Simulation summary

Task: estimate the r2SCAN result for Bi substituting for Si in Ru4Ge3Si (space group R3) (1 in 4).
Answer: length of lattice vector a 6.895 Å, unit cell dimension c 8.429 Å, mean distance between the dopant and its 4 nearest neighbours 2.633 Å and per-atom volume change ΔV/V0 3.228 %